Compound	Case	Theory	Remark	Si-F bond length (min) [Å]	Longest Si–F bond [Å]	Silicon–oxygen bond distance to the surface [Å]	Height along the surface normal, measured from the adsorbate-free slab's topmost heavy atom [Å]
clean (001)-oriented monoclinic HfO$_{2}$ surface	Si atom (bonded to 4 F, and to O of the surface) of intact adsorbed SiF4, coverage = 0.95/nm2	r²SCAN+rVV10	the surface is metastable, as it has a lower form; at best metastable, as a reacted form is lower; a bond of the surface opens	1.56	1.72	1.64	1.0